crystal & symmetry & functional & result & experimental value \\
\hline
AgCa2YSe4 & I4/mmm & r²SCAN+rVV10 & energy of formation -1.86 eV/atom & - \\
MgF2 & P42/mmc & DFT-PBE & energy of formation -3.31 eV/atom & MgF2 (sellaite, P42/mnm): formation enthalpy -1102 kJ/mol (298 K) \\
Tl$_{2}$CuNiCl$_{6}$ & P4/mmm & DFT (r2SCAN) & largest atomic moment 1.50 μB; magnetisation 0.01 T; size of the spin polarisation at Fermi level 19 %; lead of parallel spins over the best other order -17 meV per magnetic atom & - \\
anti-CdCl2-type Cs2O & R-3m & r²SCAN+rVV10 & density 4.89 g/cm³; energy above competing phases -151 meV/atom; cohesive energy 2.66 eV/atom & density 4.65 g/cm³, cohesive energy 2.58 eV per atom (heats of formation) \\
V$_{5}$W$_{2}$Re & P4/mmm & DFT (r2SCAN) & density 12.03 g/cm³; cohesive energy 6.04 eV/atom; states at Fermi level 0.94 per eV per atom & - \\
ClO$_{2}$F & Cc & DFT (r2SCAN) & energy of formation -0.25 eV/atom & - \\
antifluorite Rb$_{2}$S & - & r²SCAN+rVV10 & net moment 0.00 μB/atom & - \\
NaCl & P6$_{3}$/mmc & DFT (r2SCAN) & net moment 0.00 μB/atom & - \\
Rb$_{2}$CuSb & Cmme & HSEsol & net moment 0.00 μB/atom & - \\
CsSrBr$_{3}$ & P4/mbm & r²SCAN+rVV10 & density 3.83 g/cm³; energy above competing phases 23 meV/atom; cohesive energy 3.71 eV/atom & - \\
CaC3 & R-3m & r²SCAN+rVV10 & density 2.08 g/cm³; energy above competing phases 52 meV/atom; cohesive energy 6.40 eV/atom; states at Fermi level 0.33 per eV per atom & - \\
ordered Ta$_{0.4}$Nb$_{0.6}$As$_{0.4}$P$_{0.6}$ & P6$_{3}$/mmc & DFT (r2SCAN) & bulk modulus 189 GPa & - \\
Ba2CuPdO4 & Pmmm & DFT (r2SCAN) & energy of formation -1.77 eV/atom & - \\
rock-salt BaO & - & DFT-PBE & volume 21.6 Å³/atom & - \\
Na3MnThCl9 & P321 & r²SCAN+U+rVV10 & volume 26.5 Å³/atom & - \\
Tl$_{3}$Hg$_{2}$ScO$_{3}$ & P2$_{1}$/m & r²SCAN+rVV10 & volume 20.3 Å³/atom & - \\